Computed values

According to r2SCAN+rVV10, the reaction PH3(g) → PH2* + H* (dissociative adsorption) at the two atoms of one dimer (bare Si and bare Si) on clean Si0.75Ge0.25(001)-2×1 (2.41 nm² cell) (remark: not checked against measurements; one random arrangement of the alloy) has an adsorption energy before reaction (negative if bound) of -1.41 eV and a reaction energy (from the separated reactants to the product) of -2.33 eV.